Simulation summary

Q: What does TASK give for a Si vacancy with 3 N in place of 3 C beside it near the interface of SiO2 on the polar faces of 4H-SiC (4H-SiC(0001) Si-face/SiO2, interface no. 1, 3.2 Å on the semiconductor side) (remark: one site in one model; shallow levels aren't counted)?
A: The stable charge with the Fermi level at the VBM of 4H-SiC is 0.00 e and the stable charge with the Fermi level at the CBM of 4H-SiC is -1 e.